Computed values

La3MnWO6S3 (P63/m, No. 176) was studied in r2SCAN shifted to the HSE06 gap, where its static index of refraction (electronic only) equals 2.87, its high-frequency dielectric constant ε∞ equals 8.27, its index of refraction n for 589 nm light equals 2.84, its Δn(λ → ∞) equals 0.840, its 589 nm birefringence equals 0.724 and its threshold energy for direct absorption of 1 per micrometer equals 0.82 eV.

Within r2SCAN+U, Rb2GaNpBr6 (P21/c, No. 14) is found to have a Np-projected spin moment magnitude from a calculation with spin-orbit coupling of 3.65 μ_B and a net μ_spin (SOC) of 3.88 μB per formula unit.

Within r²SCAN, Sc8SiTe4Se3 (R-3m, No. 166) is found to have a real dielectric function ε1(633 nm) of 3.0 and an imaginary part of the dielectric function at 633 nm of 8.0.

Within r2SCAN+rVV10, C8H7BrO2Ru (P-1) is found to have an energy above the ground-state hull of 176 meV/atom, a cohesive energy (E_coh) of 5.09 eV atom⁻¹ and a volumetric mass density of 2.38 g/cc.

Within r2SCAN+rVV10 shifted to the HSE06 gap, LiBaLaCl6 (P-31c, No. 163) is found to have a static index of refraction (electronic only) of 1.67, a high-frequency dielectric constant ε∞ of 2.80, an index of refraction n for 589 nm light of 1.69, a Δn(λ → ∞) of 0.016, a 589 nm birefringence of 0.017 and an Abbe number of 46.

Within r²SCAN, Ni2Pd3Cu (P4/mmm, No. 123) is found to have an electric field gradient Vzz at Ni of 4.13 ×10²¹ V/m², a η of the EFG at Ni of 0.00, a magnitude of e²qQ/h at the Ni site of 16.2 MHz, a highest zero-field quadrupole resonance frequency of the Ni nuclei of 8.09 MHz, an electric field gradient Vzz at Cu of -0.65 ×10²¹ V/m² and a η of the EFG at Cu of 0.00.

Within r²SCAN, Co3Ni (Pmm2, No. 25) is found to have an average interband dielectric loss factor ε″ over the 800–2500 nm band of 34.

Within r²SCAN, ScMnPt2 (I4/mmm) is found to have a worst-axis ρ0λ of 30.1 ×10⁻¹⁶ Ω m² and a transport spin polarisation of -1 %.